DFT results

formula  space group  system  experiment  method  surface energy [J/m2]
Bi2Pd (110)  Fm-3m  7.2 Å thick film  -  DFT (PBEsol)  0.6
aragonite CaCO3 (001)  -  11.9 Å thick film  CaCO3 (R-3c): surface energy = 0.23 J/m² (experimental)  DFT (PBEsol)  0.6
Fe2PtPdNi2 (110)  P4/mmm  7.4 Å thick film  -  SevenNet-l3i5 (machine-learned potential)  1.9
DyNiIn2 (001)  Cmcm  3.7 Å thick film  -  DFT (r2SCAN)  1.3